1. Cs2 Li2 S1 Se1 (space group P4mm): PET-MAD-S 1.6 (machine-learned potential) Voigt–Reuss–Hill shear modulus 14.44 GPa, isotropic Young's modulus in the Voigt–Reuss–Hill (VRH) scheme 35.45 GPa, elastic constant C$_{11}$ 42.12 GPa, elastic constant C$_{12}$ 11.19 GPa, elastic constant C$_{13}$ 15.24 GPa, elastic constant C$_{33}$ 29.33 GPa
2. Al4 As6 B1 Ga1 (space group Cm): GFN1-xTB (tight binding) Voigt–Reuss–Hill shear modulus 31.27 GPa, isotropic Young's modulus in the Voigt–Reuss–Hill (VRH) scheme 82.09 GPa, Hill-averaged Poisson ratio 0.313, empirical Vickers hardness estimate 4.721 GPa, polycrystalline longitudinal sound velocity 5.153 km/s, shear sound speed (polycrystalline) 2.690 km/s
3. Al1 As4 Ga3 In2 Sb2 (space group Cm): MACE-MPA-0 (machine-learned potential) Voigt–Reuss–Hill shear modulus 22.83 GPa, isotropic Young's modulus in the Voigt–Reuss–Hill (VRH) scheme 59.31 GPa, max. Γ phonon freq. (computed cell) 328.6 cm⁻¹, formation energy referenced to the Cm phases of InGa$_{2}$As$_{2}$Sb and InAl$_{2}$As$_{2}$Sb 4.960 meV/atom, Hill-averaged Poisson ratio 0.299, empirical Vickers hardness estimate 3.448 GPa
4. LaRhTe (space group F-43m): PET-OMAD-S (machine-learned potential) Voigt–Reuss–Hill shear modulus 39.67 GPa, isotropic Young's modulus in the Voigt–Reuss–Hill (VRH) scheme 105.1 GPa, elastic constant C$_{11}$ 177.2 GPa, elastic constant C$_{12}$ 61.03 GPa, elastic constant C$_{44}$ 30.61 GPa, Hill-averaged Poisson ratio 0.324
5. Ti-Ru-Zn-Sn compound TiRuZnSn (space group I$\bar{4}$m2): PET-OMAD-S (machine-learned potential) Voigt–Reuss–Hill shear modulus 29.37 GPa, isotropic Young's modulus in the Voigt–Reuss–Hill (VRH) scheme 82.83 GPa, elastic constant C$_{11}$ 183.0 GPa, elastic constant C$_{12}$ 134.8 GPa, elastic constant C$_{13}$ 140.7 GPa, elastic constant C$_{33}$ 181.0 GPa
6. Ba1 Cu1 P3 Si2 (space group P2$_{1}$/m): MACE-MPA-0 (machine-learned potential) Voigt–Reuss–Hill shear modulus 19.00 GPa, isotropic Young's modulus in the Voigt–Reuss–Hill (VRH) scheme 48.96 GPa, Hill-averaged Poisson ratio 0.289, polycrystalline longitudinal sound velocity 4.111 km/s, shear sound speed (polycrystalline) 2.241 km/s, elastic-constant Debye temperature T$_{D}$ 265.8 K
7. sodium lithium thallium antimonide NaLiTlSb (space group R3m): PET-OMat-S (machine-learned potential) Voigt–Reuss–Hill shear modulus 6.43 GPa, isotropic Young's modulus in the Voigt–Reuss–Hill (VRH) scheme 16.83 GPa, elastic constant C$_{11}$ 40.13 GPa, elastic constant C$_{12}$ 12.65 GPa, elastic constant C$_{13}$ 7.64 GPa, elastic constant C$_{33}$ 14.26 GPa
8. K1 O1 Sb1 Sr2 (space group P4/mmm): MACE-MPA-0 (machine-learned potential) Voigt–Reuss–Hill shear modulus 28.29 GPa, isotropic Young's modulus in the Voigt–Reuss–Hill (VRH) scheme 69.76 GPa, elastic constant C$_{11}$ 78.18 GPa, elastic constant C$_{12}$ 32.93 GPa, elastic constant C$_{13}$ 21.32 GPa, elastic constant C$_{33}$ 84.42 GPa
9. V-Rh-Zn compound V$_{5}$RhZn$_{2}$ (space group P$\bar{4}$m2): MACE-MPA-0 (machine-learned potential) Voigt–Reuss–Hill shear modulus 55.12 GPa, isotropic Young's modulus in the Voigt–Reuss–Hill (VRH) scheme 146.8 GPa, elastic constant C$_{11}$ 238.2 GPa, elastic constant C$_{12}$ 75.58 GPa, elastic constant C$_{13}$ 105.3 GPa, elastic constant C$_{33}$ 265.2 GPa
10. hafnium tungsten boride HfWB$_{2}$ (space group Amm2): PET-OMAD-S (machine-learned potential) Voigt–Reuss–Hill shear modulus 181.3 GPa, isotropic Young's modulus in the Voigt–Reuss–Hill (VRH) scheme 437.7 GPa, Hill-averaged Poisson ratio 0.207, polycrystalline longitudinal sound velocity 5.890 km/s, shear sound speed (polycrystalline) 3.580 km/s, elastic-constant Debye temperature T$_{D}$ 525.3 K
11. Al: PET-OMAD-S (machine-learned potential) Voigt–Reuss–Hill shear modulus 37.25 GPa, isotropic Young's modulus in the Voigt–Reuss–Hill (VRH) scheme 96.99 GPa, elastic constant C$_{11}$ 122.0 GPa, elastic constant C$_{12}$ 61.32 GPa, elastic constant C$_{44}$ 42.71 GPa, max. Γ phonon freq. (computed cell) 310.8 cm⁻¹ [lab value: shear modulus = 25 GPa, Young's modulus = 71 GPa (350 K), C11 = 108.2 GPa (single crystal, 293 K, isothermal), C12 = 60.7 GPa (300 K), C44 = 28 GPa (single crystal, 300 K)]
12. hafnium palladium copper silicide HfPdCuSi$_{2}$ (space group I$\bar{4}$m2): PET-OMat-S (machine-learned potential) Voigt–Reuss–Hill shear modulus 49.55 GPa, isotropic Young's modulus in the Voigt–Reuss–Hill (VRH) scheme 134.3 GPa, elastic constant C$_{11}$ 179.2 GPa, elastic constant C$_{12}$ 138.7 GPa, elastic constant C$_{13}$ 132.2 GPa, elastic constant C$_{33}$ 243.3 GPa